First-principles data

harmonic transition-state theory on RPBE//rev-vdW-DF2 predicts that the reaction RhCp(CO)2* + O* → Rh(CO)2* + cyclo[CH(O)CHCHCHCH]* on Rh(100) (remark: an adsorbate's ring lies on the surface, and has nearly left its metal; the path's real top is probably higher; only an estimate, as no saddle converged) has a log10 of the forward rate constant in s⁻¹ (200 °C, per site at unit coverages) of 0.4, a log10 of the forward rate constant in s⁻¹ (300 °C, per site at unit coverages) of 2.4 and a log10 of the forward rate constant in s⁻¹ (400 °C, per site at unit coverages) of 3.9.
harmonic transition-state theory on rev-vdW-DF2 gives bond cleavage in CH3OH* to yield CH3O* and H* on Ir(211) with an acetylacetonate adlayer of 1.6 ligands nm⁻² (1.82 nm² cell, acac: acetylacetonate) (remark: this method missed its lab check on clean surfaces' barriers; the layer has a lower arrangement that the search missed; the barrier may be too high, as the path starts above the reactants' lowest state; the search may have missed a lower arrangement of the layer) a log10 of the forward rate constant in s⁻¹ (200 °C) of 5.7, a log10 of the forward rate constant in s⁻¹ (300 °C) of 7.0, a log10 of the forward rate constant in s⁻¹ (400 °C) of 8.0 and a log10 of the backward rate constant in s⁻¹ (300 °C, per site at unit coverages) of 1.5.
harmonic transition-state theory on optB88-vdW//rev-vdW-DF2 predicts that dissociation of adsorbed Al(C2H5)2(CH3O) into adsorbed Al(C2H5)2 and CH3O on the Al-terminated (110) surface of D0₂₃ ZrAl3 (remark: the same calculation in rev-vdW-DF2 missed its lab check on barriers; a reactant or product has no intact minimum) has a log10 of the forward rate constant in s⁻¹ (200 °C) of 6.9, a log10 of the forward rate constant in s⁻¹ (300 °C) of 7.9, a log10 of the forward rate constant in s⁻¹ (400 °C) of 8.6 and a log10 of the reaction probability per collision from the gas (300 °C) of 0.0.
harmonic transition-state theory on rev-vdW-DF2 gives the decomposition of Al(CH3)2Cl* to Al(CH3)2* + Cl* over aluminum-terminated Al3Ti(110) with preadsorbed fluorine (15.0 atoms/nm²) (1.4 nm² cell) (remark: this method missed its lab check on clean surfaces' barriers; the surface itself rearranges; the layer rearranges into a higher form than its reference, and a lower one may exist; the layer has a lower arrangement that the search missed; may include a further rebuilding of the surface; only an estimate, as no saddle converged; may be too fast, as any rise to the separated fragments isn't counted) a log10 of the forward rate constant in s⁻¹ (200 °C) of 12.2, a log10 of the forward rate constant in s⁻¹ (300 °C) of 12.3 and a log10 of the forward rate constant in s⁻¹ (400 °C) of 12.3.
harmonic transition-state theory on r²SCAN+rVV10//rev-vdW-DF2 gives CoH(PF3)3(a) → CoH(PF3)2(a) + PF3(a) on the cobalt (0001) surface (remark: the same calculation in rev-vdW-DF2 missed its lab check on barriers) a log10 of the forward rate constant in s⁻¹ (200 °C) of 6.6, a log10 of the forward rate constant in s⁻¹ (300 °C) of 7.6, a log10 of the forward rate constant in s⁻¹ (400 °C) of 8.4 and a log10 of the backward rate constant in s⁻¹ (300 °C, per site at unit coverages) of 6.9.
harmonic transition-state theory on RPBE//rev-vdW-DF2 predicts that the reaction SiH* → H* + Si* on Si/Ti-terminated Ti5Si3(0001) (remark: the program warned about an electronic state; the barrier may be too low, as DFT didn't follow the whole path) has a log10 of the forward rate constant in s⁻¹ (200 °C) of 10.5, a log10 of the forward rate constant in s⁻¹ (300 °C) of 10.9, a log10 of the forward rate constant in s⁻¹ (400 °C) of 11.2 and a log10 of the backward rate constant in s⁻¹ (300 °C, per site at unit coverages) of 3.9.
harmonic transition-state theory on RPBE//rev-vdW-DF2 gives the elementary step RuCl* → Ru* + Cl* on the (110) surface of RuAl with mixed Al/Ru termination a log10 of the forward rate constant in s⁻¹ (200 °C) of 4.3, a log10 of the forward rate constant in s⁻¹ (300 °C) of 5.7, a log10 of the forward rate constant in s⁻¹ (400 °C) of 6.7 and a log10 of the backward rate constant in s⁻¹ (300 °C, per site at unit coverages) of 10.8.
harmonic transition-state theory on r²SCAN+rVV10//rev-vdW-DF2 predicts that bond scission in Si3H8* yielding SiH3SiH2SiH2* + H* on Si-terminated NiSi2(111) after adsorption of an additional 15.6 Si atoms nm⁻² (1.15 nm² cell) (remark: the same calculation in rev-vdW-DF2 missed its lab check on clean surfaces' barriers) has a log10 of the forward rate constant in s⁻¹ (200 °C) of 4.6, a log10 of the forward rate constant in s⁻¹ (300 °C) of 5.9, a log10 of the forward rate constant in s⁻¹ (400 °C) of 6.8 and a log10 of the reaction probability per collision from the gas (300 °C) of -6.9.
harmonic transition-state theory on r²SCAN+rVV10//rev-vdW-DF2 predicts that the reaction Si2H6* + Cl* → SiH3SiH2* + HCl* on Si-terminated PtSi(011) (axes b < a < c) precovered with 6.3 Cl per nm² (1.58 nm² cell) (remark: the same calculation in rev-vdW-DF2 missed its lab check on clean surfaces' barriers; the layer rearranges into a higher form than its reference, and a lower one may exist; the barrier may be too high, as the path starts above the reactants' lowest state; the surface itself rearranges) has a log10 of the forward rate constant in s⁻¹ (200 °C, per site at unit coverages) of -5.1, a log10 of the forward rate constant in s⁻¹ (300 °C, per site at unit coverages) of -2.2 and a log10 of the forward rate constant in s⁻¹ (400 °C, per site at unit coverages) of -0.1.
harmonic transition-state theory on rev-vdW-DF2 predicts that *MoOF4 → *MoOF3 + *F on CO*-precovered Mo(110), 10.7 CO* nm⁻² (1.12 nm² cell) (remark: this method missed its lab check on clean surfaces' barriers; a ligand has nearly left the adsorbed molecule; may be too fast, as any rise to the separated fragments isn't counted) has a log10 of the forward rate constant in s⁻¹ (200 °C) of 8.7, a log10 of the forward rate constant in s⁻¹ (300 °C) of 9.4 and a log10 of the forward rate constant in s⁻¹ (400 °C) of 9.9.
harmonic transition-state theory on RPBE//rev-vdW-DF2 gives the reaction C2H6* → 2 CH3* on Sc/Si-terminated ScSi(010) (axes c < a < b) a log10 of the forward rate constant in s⁻¹ (200 °C) of -11.6, a log10 of the forward rate constant in s⁻¹ (300 °C) of -7.5, a log10 of the forward rate constant in s⁻¹ (400 °C) of -4.5, a log10 of the backward rate constant in s⁻¹ (300 °C, per site at unit coverages) of -8.4 and a log10 of the reaction probability per collision from the gas (300 °C) of -22.9.
harmonic transition-state theory on rev-vdW-DF2 gives the reaction Al(N(CH3)2)2(EtCp)* → Al(N(CH3)2)(EtCp)* + N(CH3)2* on Al-terminated NiAl(100) (remark: this method missed its lab check on barriers; an adsorbate's ring lies on the surface, and has nearly left its metal) a log10 of the forward rate constant in s⁻¹ (200 °C) of 4.8, a log10 of the forward rate constant in s⁻¹ (300 °C) of 6.3, a log10 of the forward rate constant in s⁻¹ (400 °C) of 7.4 and a log10 of the backward rate constant in s⁻¹ (300 °C, per site at unit coverages) of 3.4.